Within r2SCAN, Ni on Si's site at the C core of the basal 30° Shockley partial in SiC (P63mc) (4H polytype, Burgers vector 1/3⟨1-100⟩, line along ⟨11-20⟩, glide plane (0001), core structure: glide set, with its core atoms paired along the line, one defect per 12.3 Å of line) (remark: this method missed its lab check in Si) is found to have a binding energy to the dislocation (positive if they attract, Fermi level 0.44 eV above the valence band) of 1.55 eV and a binding energy to the dislocation (positive if they attract, Fermi level 1.85 eV above the valence band) of 1.27 eV.
Ni on Ge's site at the 90° Shockley partial in Ge (Fd-3m) (Burgers vector 1/6⟨112⟩, line along ⟨110⟩, glide plane (111), core structure: glide set, with the double-period reconstruction, one defect per 16.1 Å of line) was studied in HSE06 on r2SCAN geometries (remark: the same calculation in r2SCAN missed its lab check in Si; an electronic state is unsure), where its binding energy to the dislocation (positive if they attract, Fermi level 0.04 eV above the valence band) equals 0.95 eV and its binding energy to the dislocation (positive if they attract, Fermi level 0.61 eV above the valence band) equals 1.08 eV.
Cu_i at the core of the undissociated 60° dislocation in silicon (Fd-3m, no. 227) (Burgers vector 1/2⟨110⟩, line along ⟨110⟩, glide plane (111), core structure: glide set, with a 5/7 ring and its core atoms paired along the line, one defect per 15.4 Å of line) was studied in r2SCAN (remark: this method missed its lab check), where its binding energy to the dislocation (positive if they attract, Fermi level 0.21 eV above the valence band) equals 0.50 eV and its binding energy to the dislocation (positive if they attract, Fermi level 0.34 eV above the valence band) equals 0.50 eV.
F interstitial at a threading edge dislocation in gallium nitride (P6$_{3}$mc, no. 186) (Burgers vector 1/3⟨11-20⟩, line along [0001], glide plane (1-100), core structure: 5/7 ring, one defect per 10.4 Å of line) was studied in dielectric-dependent r2SCAN hybrid on r2SCAN geometries (remark: the same calculation in r2SCAN missed its lab check in Si), where its binding energy to the dislocation (positive if they attract, Fermi level 51% of the way up the gap, charge +1 at the core and -1 in the bulk) equals 4.23 eV.
Within HSE06 on r2SCAN geometries, interstitial zinc at the 90° Shockley partial with an gallium core in gallium arsenide (F-43m, no. 216) (Burgers vector 1/6⟨112⟩, line along ⟨110⟩, glide plane (111), core structure: glide set, with the double-period reconstruction, one defect per 16.0 Å of line) (remark: the same calculation in r2SCAN missed its lab check in Si; includes the potential of a charged line, which depends on the cell) is found to have a binding energy to the dislocation (positive if they attract, Fermi level 0.45 eV above the valence band) of 1.46 eV and a binding energy to the dislocation (positive if they attract, Fermi level 1.19 eV above the valence band) of 1.38 eV.
Al-site Ag impurity at the 60° dislocation (b = 1/2⟨110⟩) in aluminum (Fm-3m, no. 225) (1/2⟨110⟩(111) slip system, dislocation line along ⟨110⟩, one defect every 8.5 Å along the dislocation) was studied in RPBE on PBEsol geometries (remark: the same calculation in r2SCAN missed its lab check), where its binding energy to the dislocation (positive if they attract) equals 0.08 eV.
Ta on Mo's site at the 1/2⟨111⟩ screw dislocation in Mo (Im-3m) (Burgers vector 1/2⟨111⟩, line along ⟨111⟩, one defect per 8.1 Å of line) was studied in PBEsol (remark: the same calculation in r2SCAN missed its lab check in other metals; only the best place tried, as it's hardly bound or is repelled), where its binding energy to the dislocation (positive if they attract) equals 0.00 eV.
Within PBEsol, Ir-site Pt impurity at the 60° dislocation (b = 1/2⟨110⟩) in iridium (Fm-3m, no. 225) (1/2⟨110⟩(111) slip system, dislocation line along ⟨110⟩, one defect every 8.1 Å along the dislocation) (remark: the same calculation in r2SCAN missed its lab check in other metals) is found to have a binding energy to the dislocation (positive if they attract) of 0.30 eV.
Within PBEsol, Rh-site V impurity at the 60° dislocation (b = 1/2⟨110⟩) in rhodium (Fm-3m, no. 225) (1/2⟨110⟩(111) slip system, dislocation line along ⟨110⟩, one defect every 8.0 Å along the dislocation) (remark: the same calculation in r2SCAN missed its lab check in other metals) is found to have a binding energy to the dislocation (positive if they attract) of 0.15 eV.
Substitutional Co (W site) at the 1/2⟨111⟩ dislocation of screw character in tungsten (Im-3m, no. 229) (slip vector 1/2⟨111⟩, line sense along ⟨111⟩, one defect per 8.2 Å of dislocation length) was studied in r2SCAN on PBEsol geometries (remark: this method missed its lab check; relaxed with another moment than this method's), where its binding energy to the dislocation (positive if they attract) equals 0.50 eV.
Within PBEsol, Cu-site Rh impurity at the edge dislocation (b = 1/2⟨110⟩) in copper (Fm-3m, no. 225) (1/2⟨110⟩(111) slip system, dislocation line along ⟨112⟩, one defect every 8.7 Å along the dislocation) (remark: the same calculation in r2SCAN missed its lab check) is found to have a binding energy to the dislocation (positive if they attract) of 0.08 eV.